Simulation summary

We ran r²SCAN on Pd6AuZn2 [P42/mnm, no. 136] and found that its interband ε2 (3 eV) is 11 and its interband ε2 (5 eV) is 5.5.
We ran r²SCAN on Sc3IrGe3 [Cmcm, no. 63] and found that its interband ε2 (3 eV) is 13 and its interband ε2 (5 eV) is 12.
We ran r²SCAN on Yb2ScSbO6 [P21/c] and found that its interband ε2 (0.5 eV) is 19, its interband ε2 (0.75 eV) is 8.6, its interband ε2 (1 eV) is 1.8, its interband ε2 (1.25 eV) is 0.22, its interband ε2 (1.5 eV) is 1.5 and its interband ε2 (2 eV) is 2.8.
We ran r²SCAN on Y3Mo2N6 [I4/mmm, no. 139] and found that its interband ε2 (0.5 eV) is 39, its interband ε2 (0.75 eV) is 26, its interband ε2 (1 eV) is 15, its interband ε2 (1.25 eV) is 6.3, its interband ε2 (1.5 eV) is 4.5 and its interband ε2 (2 eV) is 3.4.
When BaSrAuZn [Amm2, no. 38] is calculated with r²SCAN, the interband ε2 (3 eV) is 4.1 and the interband ε2 (5 eV) is 4.2.
We ran r²SCAN on La3Ni4As4 [Immm, no. 71] and found that its interband ε2 (3 eV) is 10 and its interband ε2 (5 eV) is 9.1.
When SrLa5N6 [C2/m, no. 12] is calculated with r²SCAN, the interband ε2 (3 eV) is 3.4 and the interband ε2 (5 eV) is 5.6.
We ran r²SCAN on Ca2MgGa3Al4 [P-4m2, no. 115] and found that its interband ε2 (3 eV) is 25 and its interband ε2 (5 eV) is 4.9.
We ran r²SCAN+U on CrSnO2 [R-3m, no. 166] and found that its interband ε2 (3 eV) is 3.0 and its interband ε2 (5 eV) is 4.5.
We ran r²SCAN on Zr5Ga [P-62m] and found that its interband ε2 (0.5 eV) is 72, its interband ε2 (0.75 eV) is 62, its interband ε2 (1 eV) is 55, its interband ε2 (1.25 eV) is 47, its interband ε2 (1.5 eV) is 35 and its interband ε2 (2 eV) is 29.
When YRuBN [P4/nmm, no. 129] is calculated with r²SCAN, the interband ε2 (0.5 eV) is 47, the interband ε2 (0.75 eV) is 30, the interband ε2 (1 eV) is 17, the interband ε2 (1.25 eV) is 15, the interband ε2 (1.5 eV) is 15 and the interband ε2 (2 eV) is 8.8.
When Ca2TiIr4Ge3 [P-4m2] is calculated with r²SCAN, the interband ε2 (3 eV) is 15 and the interband ε2 (5 eV) is 8.1.
We ran r²SCAN on PtPb2 [I4/mcm, no. 140] and found that its interband ε2 (3 eV) is 17 and its interband ε2 (5 eV) is 7.3.
We ran r²SCAN on V6MnFe [P4/mmm] and found that its interband ε2 (3 eV) is 22 and its interband ε2 (5 eV) is 9.3.
When Ga4Al5 [Cmmm, no. 65] is calculated with r²SCAN, the interband ε2 (0.5 eV) is 167, the interband ε2 (0.75 eV) is 102, the interband ε2 (1 eV) is 59, the interband ε2 (1.25 eV) is 60, the interband ε2 (1.5 eV) is 53 and the interband ε2 (2 eV) is 26.
We ran r²SCAN on Mg2Pd2Al [Immm] and found that its interband ε2 (0.5 eV) is 99, its interband ε2 (0.75 eV) is 30, its interband ε2 (1 eV) is 14, its interband ε2 (1.25 eV) is 9.6, its interband ε2 (1.5 eV) is 8.1 and its interband ε2 (2 eV) is 6.2.